Simulation summary

Calculations on Hf2TiSiO8 (Cmm2) ((001) plane strained biaxially by -3%, remaining dimensions unchanged) with DFT (PBEsol) yield a directionally averaged hole effective mass (harmonic mean) of 2.058 m₀ and an avg. in-plane stress (+ = tension) of -17.93 GPa.

Calculations on SnPbGe4Si10 (Amm2) with r2SCAN meta-GGA yield a directionally averaged hole effective mass (harmonic mean) of 0.153 m₀.

Calculations on CsScS2 (P63/mmc) with r2SCAN+SOC yield a directionally averaged hole effective mass (harmonic mean) of 0.681 m₀.

Calculations on Ca2BiNbO6 (C2/m) (-3% [010] uniaxial strain) with r2SCAN meta-GGA yield a directionally averaged hole effective mass (harmonic mean) of 0.541 m₀, an E(ε) − E(0) of 6.622 meV per atom and a longitudinal stress in uniaxial tension (+) or compression (−) of -4.820 GPa.

Calculations on ZnBr3 (C2) (keeping the CdBr3 lattice) with TASK (remark: doubtful) yield a directionally averaged hole effective mass (harmonic mean) of 2.942 m₀.

With AM05, we obtain for SrZnO2 (R-3m) (+2% biaxial strain in the (10-10) plane) a directionally averaged hole effective mass (harmonic mean) of 1.387 m₀.

Calculations on CdAg2C2O6 (P-3) with DFT-LDA (remark: doubtful) yield a directionally averaged hole effective mass (harmonic mean) of 1.843 m₀.

With DFT (PBEsol), we obtain for CsAgF6 (R-3) (remark: doubtful) a directionally averaged hole effective mass (harmonic mean) of 5.729 m₀.

Calculations on SnGeSeTe (R3m) with mBEEF yield a directionally averaged hole effective mass (harmonic mean) of 0.121 m₀.

With r2SCAN+D3(BJ), we obtain for CH4N2Se (P4/nmm) (at 0.5 GPa) a directionally averaged hole effective mass (harmonic mean) of 1.664 m₀.

With r2SCAN meta-GGA, we obtain for SrCaNI (P-6m2) a directionally averaged hole effective mass (harmonic mean) of 4.795 m₀, a shear modulus (VRH average) of 30.84 GPa, a VRH Young's modulus of 76.83 GPa, a relative energy vs. the R-3m polymorph of -1.09 meV per atom and a VRH Poisson's ratio of 0.246.

Calculations on zinc-blende InP (F-43m) with DFT (PBEsol) yield a directionally averaged hole effective mass (harmonic mean) of 0.116 m₀. Experimentally, InP (F-43m) has a hole mass of 0.64 m_e.